Simulation summary

According to HSE06, Au substituting for Ru in SrRu2GeAs (I4mm) (1 in 10) has an average DOS within approximately ±0.4 eV of the Fermi level of 0.263 states/eV per atom.
According to MS-B86bl, the (010) surface of MgOsO4 (Cmmm) (6.5 Å film) has a surface formation energy of 0.52 J m-2.